Simulation summary

Calculations on a C atom (bonded to H, 2 C and Ru; one of 5 alike) of intact adsorbed RuCpEt(CO)2 on OH-terminated m-HfO₂(1̄11) (terminal OH: 2.3 nm⁻², bridging OH: 2.3 nm⁻²) (coverage 0.76 per nm²) with HSE06 ΔSCF on r²SCAN+rVV10 geometries (remark: not checked against measurements) yield a core-level C 1s binding-energy shift (relative to C bonded to H, 2 C and Ru in gaseous RuCpEt(CO)2) of -0.28 eV.

Calculations on an F atom (bonded to Cl; accepting an H bond from O; one of 3 alike) of intact adsorbed ClF3 on Si0.5Ge0.5(100), with OH on each dimer's Si and H on its Ge, on alternate sides of the row (coverage 0.82 per nm²) with r²SCAN ΔSCF on r²SCAN+rVV10 geometries (remark: not checked against measurements; one random arrangement of the alloy; at best metastable, as a reacted form is lower) yield an initial-state part of the F 1s shift (relative to F bonded to Cl in gaseous ClF3, a mean over 3 such atoms) of -2.16 eV.

With r²SCAN+rVV10, we obtain for polar orthorhombic ZrO₂ (space group Pca2_1) with 3.12% of the cations replaced by Si and 3.12% by Ce (stress-free, one quasi-random Zr30SiCeO64 cell, uniform polarization reversal with the polar and spacer layers swapping roles) (remark: not checked against measurements) a switching barrier of 16.4 meV per formula unit, an energy of the reversed state relative to the start, with the dopants left in place of 0.5 meV per formula unit and a spontaneous polarization (half the charge switched along c) of 46.2 μC/cm².

Calculations on Li on Zr's site in monoclinic ZrO2 in P21/c (charge -2, spin 1/2, about C1 symmetry, nucleus: Zr with 7 O at 2.05 to 2.27 Å, 4.77 Å from the atom with the most spin) with HSE (remark: this charge is never the stable one; the isotropic part is numerically unsure by about 3 MHz; the isotropic part lacks core polarization) yield an isotropic ⁹¹Zr hyperfine coupling a of -1.12 MHz.

Calculations on a Si atom (bonded to 3 Si at 2.33 to 2.34 Å; 0.0 Å from the defect's centre; 1.6 Å into the Si from the interface) at a Si dangling bond (backed by three Si, a centre of the Pb family) (charge 0; spin moment 1 μB; 1.6 Å into the Si from the interface) in a stack of SiO2 on Si(111) (model 2) with HSE (remark: one small model of the interface) yield an intrinsic-atomic-orbital (IAO) charge of Si (ground state) of -0.01 e.

Calculations on tetragonal (P42/nmc) HfO2 with Er on 6.25% of the cation sites and compensating vacancies on 1.56% of the O sites (clamped to the polar phase's (111) plane at 0% biaxial strain, in its own lowest orientation, one quasi-random Hf30Er2O63 cell) with DFT-LDA (remark: the same calculation in r2SCAN+rVV10 missed its lab check; the tetragonal cell is distorted, and is tetragonal only on average) yield an energy relative to the polar Pca21 film of 29.0 meV per formula unit.

With HSE06 on r²SCAN geometries, we obtain for an In atom (neighbours O at 2.12, 2.13, 2.18, 2.19, 2.25 and 2.43 Å; nearest metal Ga at 3.33 Å; 4.85 Å from the defect) at an O vacancy holding one H (charge 0; as H on metal; the missing O was bonded to 3 Ga and 1 Zn; nearest metals Ga at 1.7 Å, Ga at 1.9 Å, Ga at 2.5 Å, Zn at 2.7 Å and Ga at 3.6 Å) in amorphous In-Ga-Zn oxide (In:Ga:Zn = 1:4:1) (remark: a learned potential made the glass; it may ionize in a larger cell; this form is never the stable one in HSE06) a net s spin on the atom (in its PAW sphere) of 0.008 electrons, a net p spin on the atom (in its PAW sphere) of 0.003 electrons and a net d spin on the atom (in its PAW sphere) of 0.001 electrons.

Calculations on model 2 of the a-HfO₂/a-SiO₂ interface with a nearby oxygen vacancy (5.3 Å into the amorphous SiO2 from interface 1, total charge 0, reaction: Si-Si + H2 → Si-H + H-Si) with RPBE (remark: one path at one site in one model; not checked against measurements) yield a forward barrier of 1.79 eV, a reverse barrier of 2.62 eV and a reaction energy (final less initial state) of -0.83 eV.

With ωB97M-V//ωB97X-D3(BJ), we obtain for the reactant complex of the gas-phase ligand exchange Mo(CH2CHCH2)Cp(CO)2 + Al(CH3)2Cl → MoCpCl(CO)2 + Al(CH2CHCH2)(CH3)2 (singlet) (remark: not checked against measurements) an enthalpy at 298 K relative to the separated reactants of -67.4 kJ/mol.

Calculations on an isolated pair of neutral La and Pb atoms (lowest electronic state found, head-on collision, by centre-of-mass energy) with scalar-relativistic ωB97M-V (remark: not checked against measurements) yield a distance of closest approach (at 300 eV) of 1.056 Å, a distance of closest approach (at 1000 eV) of 0.792 Å and a distance of closest approach (at 3000 eV) of 0.582 Å.

With rev-vdW-DF2, we obtain for an ordered monolayer of the carboxylic acid C7H6O2 (R-COOH → RCOO* + ½ H2, R = phenyl) on bare (111)-oriented iridium surface (3.93 molecules per nm², 2 per cell) (remark: this kind of calculation missed its lab check; such tilts were far too large) a mean tilt of the tails from the surface normal of 19 degrees.

With rev-vdW-DF2, we obtain for an adatom of Al on the S face on free-standing monolayer WSSe (Janus 2H) (remark: depends on the cell's size; not checked against measurements) a binding energy of the free neutral atom to the sheet (positive if bound) of 1.42 eV.

Calculations on the reaction TiBr4* → TiBr3* + Br* on Si-terminated C49-TiSi2(021) (axes a < c < b) with r²SCAN+rVV10//rev-vdW-DF2 (remark: the same calculation in rev-vdW-DF2 missed its lab check; an adsorbed state has a lower form, perhaps behind a barrier; DFT didn't follow the whole path) yield an activation barrier from the adsorbed reactant of 0.05 eV.

With HSE06 ΔSCF on r²SCAN geometries, we obtain for the nearest metal to an H on metal at an O vacancy holding two H (charge +2) in amorphous In-Zn oxide (In:Zn = 2:1) (remark: not checked against measurements; a learned potential made the glass; without the cell's charged background, about 0.2 eV higher per unit of positive charge; some sites include a lasting rearrangement of the glass) a core-level In 3d binding-energy shift (relative to its element's mean in the defect-free film, mean over 6 sites where that is In) of -0.04 eV, a core-level In 3d binding-energy shift (relative to its element's mean in the defect-free film, lowest of 6 sites where that is In) of -0.36 eV and a core-level In 3d binding-energy shift (relative to its element's mean in the defect-free film, highest of 6 sites where that is In) of 0.29 eV.

With transition-state theory on HSE06-D3(BJ)//r²SCAN+rVV10, we obtain for the reaction Si-H* + Al(iBu)3 → Si-Al(iBu)2* + isobutane (ligand exchange on a hydrogen-ended surface) on hydrogen-passivated Si(100)-2×1 surface with one H bonded to each dimer Si atom (1.18 nm² cell) (remark: not checked against measurements; crowded by its periodic images) a log10 of the rate constant of crossing the barrier in s⁻¹ (from the adsorbed state, 100 °C) of 0.3, a log10 of the rate constant of crossing the barrier in s⁻¹ (from the adsorbed state, 200 °C) of 2.9, a log10 of the rate constant of crossing the barrier in s⁻¹ (from the adsorbed state, 300 °C) of 4.7 and a log10 of the rate constant of crossing the barrier in s⁻¹ (from the adsorbed state, 400 °C) of 5.9.

Calculations on an O atom (of a hydroxyl; neighbours Ga at 1.88 Å (which has 4 O), Ga at 1.89 Å (4 O); H at 0.998 Å; 1.0 Å from the defect) at an O vacancy holding two H (charge +2; as one H on metal and a hydroxyl; the missing O was bonded to 2 Ga and 2 Zn; nearest metals Ga at 1.9 Å, Zn at 1.9 Å, Ga at 2.4 Å, Zn at 2.5 Å and Zn at 3.3 Å) in amorphous oxide of Ga and Zn in the atomic ratio 2:1 with LAK ΔSCF on r²SCAN geometries (remark: a learned potential made the glass; without the cell's charged background, about 0.2 eV higher per unit of positive charge) yield a core-level O 1s binding-energy shift (relative to its element's mean in the defect-free film) of 1.91 eV.